Calculated properties

r²SCAN with HSE06 band edges predicts that Be on B's site in Sr3(BO3)P [P63/mmc] (in the growth that favours it most) (remark: further charges may be stable) has a formation energy (charge 0, Fermi level at VBM) of 1.54 eV and a formation energy (charge -1, Fermi level at VBM) of 1.98 eV. DD-RSH-CAM gives Al on Si's site in 6H-SiC [P63mc] (site 2a at 0 0 0) (remark: further charges may be stable) a (-/0) defect level above the top of the valence band of 0.69 eV and a (-/0) defect level below the bottom of the conduction band of 2.46 eV. Experiment gives SiC (6H, P63mc) a defect level above the valence band of 0.27 eV (for Al, acceptor, Al concentration 1e18 cm-3) and a defect level above the valence band of 200 meV (for Al, acceptor, shallowest level).